rev-vdW-DF2 gives the reaction RhCp(CO)* → Rh(CO)* + (Cp)* on Rh(100) (remark: this method puts whole depositions too far uphill; a ligand is bound by another atom than usual; an adsorbate's ring lies on the surface, and has nearly left its metal) a reaction energy at infinite separation of the adsorbed species of -0.29 eV.
RPBE//rev-vdW-DF2 gives the elementary step CH3CH2I* → C2H5* + I* on I-covered Ir(111) with 4.8 preadsorbed I atoms per nm² (slab area 1.03 × 10⁻¹⁴ cm² per cell) (remark: not checked against measurements) a reaction energy at infinite separation of the adsorbed species of -0.19 eV.
r2SCAN+rVV10//rev-vdW-DF2 predicts that the reaction CH3OH* → CH3* + OH* on Ru(0001) precovered with 5.9 CH3 per nm² (slab area 1.02 × 10⁻¹⁴ cm² per cell) (remark: not checked against measurements) has a reaction energy at infinite separation of the adsorbed species of -0.71 eV.
optB88-vdW//rev-vdW-DF2 gives hydrogen loss from adsorbed SiH2OH (SiH2OH* → SiHOH* + H*) on the Mo/Si-terminated (110) slab of tetragonal MoSi2 (remark: not checked against measurements) a reaction energy at infinite separation of the adsorbed species of -0.10 eV.
r2SCAN+rVV10//rev-vdW-DF2 predicts that CH2CCHCCH2* → CH2CCHCCH* + H* on η2-CuAl(001) (Al/Cu-terminated, axis convention b < c < a) (remark: not checked against measurements) has a reaction energy at infinite separation of the adsorbed species of 0.65 eV.
r2SCAN+rVV10//rev-vdW-DF2 predicts that cleavage of the AlH2–dmap bond of adsorbed AlH2(dmap) on the Al-terminated (100) surface of NiAl (dmap: 1-dimethylamino-2-propoxide) (remark: this method puts whole depositions too far uphill) has a reaction energy at infinite separation of the adsorbed species of 0.51 eV.
optB88-vdW//rev-vdW-DF2 predicts that the reaction Al(N(CH3)2)2(iPr-amd)* → Al(N(CH3)2)(iPr-amd)* + N(CH3)2* on Al/Cu-terminated θ-CuAl2(101) (iPr-amd: N,N'-diisopropylacetamidinate) (remark: this method puts whole depositions too far uphill) has a reaction energy at infinite separation of the adsorbed species of -0.59 eV.